With r2SCAN+rVV10, we obtain for a free-standing (001) film of 6 cation layers cut from tetragonal (P42/nmc) Hf0.5Zr0.5O2 (indexed on a 3.6 × 3.6 × 5.2 Å cell, Hf and Zr in alternate planes, with 2 HF taken up on each face per 26 Å² cell) (remark: not checked against measurements; it may have no barrier to the lower form; sensitive to the arrangement of H; only metastable) a vacuum-level difference ΔE_vac between the two sides (absolute value) of 0.00 eV and a change in ionization potential relative to the bare film (from the bulk VBM, averaged over both surfaces) of -0.19 eV.